Simulation summary

We ran r²SCAN on trigonal YCuS2 (space group P3m1) (element: Cu) and found that its decrease in cell volume on removing the least strongly bound Cu atom is -0.7 Å³ and its change in total magnetization of the cell upon extraction of one copper atom is 0.00 μB.